Computed values

[hybrid DFT (HSE06)] hexagonal Zr3Cd3Cu2 [P-62m]: average volume per atom = 19.3 Å³/atom
[rigid-ion Morse (force field)] trigonal Ba2SrZr3O9 [P3m1] (remark: doubtful): lowest q = 0 optical phonon frequency ν_opt (minus sign if imaginary) = 81.10 1/cm
[HSE06+D3(BJ)] monoclinic hafnium disulfide [C2/m]: calculated E_gap = 1.51 eV; vs observed: HfS2 (phase not stated): band gap 1.96 eV (single crystal, 298 K, indirect, E perpendicular to c, optical transmission)
[SG4] Cs4BeBi2 [R-3m]: lowest q = 0 optical phonon frequency ν_opt (minus sign if imaginary) = 20.81 1/cm